Simulation summary

[HSE06] triclinic Ga2BaGeS6 [P1]: theoretical least direct gap = 3.92 eV, theoretical band gap with spin-orbit coupling = 3.84 eV; vs experiment: Ga2BaGeS6 (trigonal, R3): band gap 3.26 eV
[HSE06] MgZn4Se5 [I-4]: theoretical least direct gap = 2.71 eV, theoretical band gap with spin-orbit coupling = 2.57 eV
[HSE06] monoclinic Hg3Rb2Br8 [Cm]: theoretical least direct gap = 3.18 eV, theoretical band gap with spin-orbit coupling = 3.07 eV
[HSE06] tetragonal SnIn2S [I-42d]: theoretical least direct gap = 0.29 eV
[HSE06] monoclinic SnHgCu2Te2S2 [C2]: theoretical least direct gap = 0.52 eV, theoretical band gap with spin-orbit coupling = 0.43 eV
[HSE06+D3] CsPbBr3 [Pnma]: theoretical least direct gap = 3.81 eV, theoretical band gap with spin-orbit coupling = 3.18 eV, density = 5.32 g/cm³, energy above competing phases = -8 meV/atom; vs experiment: density 4.86 g/cm³ (orthorhombic)
[HSE06] rhombohedral Ga2CdGeO6 [R3]: theoretical least direct gap = 3.71 eV
[HSE06] HgCdAsBr [Pmma]: theoretical least direct gap = 2.03 eV